DFT results

spinel tin nitride was studied in r2SCANh, where its ΔH_f equals 0.1 eV/atom.
Within r²SCAN, ordered CdSn0.5Si0.5P2 (space group I-4) is found to have a ΔH_f of -0.2 eV/atom.
Within HSE06, ScCu3S3 (space group R-3) is found to have a ΔH_f of -1.0 eV/atom.
Within r2SCAN+U, CaMn6SiO12 (space group I41/acd) is found to have a ΔH_f of -2.4 eV/atom.
CdCu2SiSeS3 (space group Cm) was studied in r2SCAN+rVV10, where its ΔH_f equals -0.6 eV/atom.
Within r²SCAN, spinel iron orthogermanate is found to have a ΔH_f of -1.5 eV/atom.
Ca2LaFe2GaO8 (space group Pm) was studied in r²SCAN, where its ΔH_f equals -2.6 eV/atom.
wurtz-kesterite ZnLi2GeSe4 was studied in r²SCAN, where its ΔH_f equals -0.9 eV/atom.
Within r2SCAN+rVV10, MgAlBO4 (space group Pnma) is found to have a ΔH_f of -3.1 eV/atom.
Within r²SCAN, La2Fe2Ni15 (space group R-3m) is found to have a ΔH_f of -0.1 eV/atom.
Within rev-vdW-DF2, Ga2CaH2 (space group P-3m1) is found to have a ΔH_f of -0.4 eV/atom.
Within r²SCAN, Co7Mn2Mg3 (space group R-3m) is found to have a ΔH_f of 0.1 eV/atom.
indium monotelluride (space group P63/mmc) was studied in HSE06+D3, where its ΔH_f equals -0.4 eV/atom. Experiment gives InTe (I4/mcm) a formation enthalpy of -17.2 kcal/mol (298 K).
Within r2SCAN+rVV10, ordered Mg0.5Cd0.5GeP2 (space group I-4) is found to have a ΔH_f of -0.3 eV/atom.
Within r²SCAN, WHf2Si2 (space group P4/mbm) is found to have a ΔH_f of -0.7 eV/atom.
Within r²SCAN, TiMgDy2O6 (space group P21/c) is found to have a ΔH_f of -3.6 eV/atom.
Sc8C2N3 (space group C2/m) was studied in PBEsol, where its ΔH_f equals -1.1 eV/atom.
InCdPS (space group R3m) was studied in HSE06+D3, where its ΔH_f equals -0.5 eV/atom.
Within r²SCAN, Ta2Nb2C3 (space group C2/m) is found to have a ΔH_f of -0.7 eV/atom.
Ga3Co13 (space group Amm2) was studied in r²SCAN, where its ΔH_f equals 0.0 eV/atom.
Within rev-vdW-DF2, rucklidgeite (Bi2PbTe4) (space group R-3m) is found to have a ΔH_f of -0.3 eV/atom. Experimentally, it has a formation enthalpy of -150 kJ/mol, or -0.222 eV/atom.
Within r²SCAN, strontium pyroarsenate (space group C2/m) is found to have a ΔH_f of -2.2 eV/atom.
Within r²SCAN, Rb2SiS3 (space group C2/m) is found to have a ΔH_f of -1.3 eV/atom.
PrU2O6 (space group P-3m1) was studied in r²SCAN, where its ΔH_f equals -3.7 eV/atom.